Simulation summary

RPBE run on Mo19Si5B16 (P-4m2), (001) surface finished: oxygen adsorption energy calculated with the RPBE functional = -0.05 eV
RPBE run on RhPtAs4 (P21/c), slab: large finished: oxygen adsorption energy calculated with the RPBE functional = 1.34 eV, E_ads of OH (RPBE) = -0.01 eV, energy of adsorption of O minus that of OH using the Hammer–Hansen–Nørskov revised PBE (RPBE) functional = 1.35 eV